rhombohedral Hg₃Cd₄Se₃Te₄ [#160]; PET-OMAD-S (machine-learned potential); incompressibility: 45 GPa
rhombohedral GaMg₂N [#166]; DFT-PBEsol; incompressibility: 66 GPa
monoclinic Ti₃Si₅Ge [#5]; DFT-PBEsol; incompressibility: 150 GPa
orthorhombic Mn₄NbTi₃ [#69]; SevenNet-0 (machine-learned potential); incompressibility: 217 GPa